DFT results

* Hg2BiSbAs2 (Pm), 1 + 1 superlattice: DFT-HSE06 (remark: doubtful: it includes the strain energy of another functional's geometry) E_form 0.08 eV/atom